crystal  system  theory  remark  net Rh loading per cycle at T = 100 °C [atoms/nm²]  net Rh loading per cycle at T = 200 °C [atoms/nm²]
Rh(η4-C4H6)Cp/purge/N2H4/purge sequence for thermal ALD of Rh on Rh(111)  doses: 10 Pa for 2 s then 100 Pa for 10 s, with 5 s purges  a mean-field microkinetic model on r²SCAN+rVV10//rev-vdW-DF2 (worse than guessing on published processes)  this model missed its lab check; the precursor already loosens a ligand as it lands; the model has no sink for the precursor's carbon, so any that stays limits growth; the slab's lower magnetic state isn't used; no growth of Rh, with solid C favoured; that may be false, as this functional puts deposition too far uphill  0.00  0.00